DFT results

Within PBE+D3, Al2SiO4(OH)2 (space group Pnma) is found to have a theoretical band gap of 5.35 eV.